First-principles data

a C vacancy near the interface of SiO2 on 4H-SiC(11-20), 0.7 Å into the 4H-SiC from interface 1, at a site bonded to 4 Si | TASK (remark: one site in one model; includes a wider rearrangement of the stack; not converged with the cell's size; the same calculation in HSE06 missed its lab check) | +2/+1 trap level above the valence band edge of 4H-SiC: 0.82 eV